Computed values

monoclinic Hf2TiSiO8 in P2 by LDA (remark: doubtful: it includes the strain energy of another functional's geometry) => energy of mixing from HfTiO4 and HfSiO4 in the P2/c structure -6.333 meV/atom